cubic CuBi5S8 [F-43m, #216] by r2SCAN+rVV10 => elastic stiffness C11 75.5 GPa, elastic stiffness C12 55.2 GPa, elastic stiffness C44 4.6 GPa
RbLaO2 [R-3m] by DFT (r2SCAN) => elastic stiffness C11 156 GPa, elastic stiffness C12 56.4 GPa, elastic stiffness C13 33.4 GPa, elastic stiffness C33 103 GPa, elastic stiffness C44 24.3 GPa, elastic stiffness C14 1.8 GPa